DFT results

Cs2LiMoF6 (space group Fm-3m) / Hartree-Fock / maximum spin magnetic moment on a single atom: 2.165 μB
Rh$_{2}$CuAl (space group P4mm) / HSE06 / average DOS within approximately ±0.2 eV of the Fermi level: 0.495 states/eV per atom / average electron speed at the Fermi level: 4.985 10⁵ m/s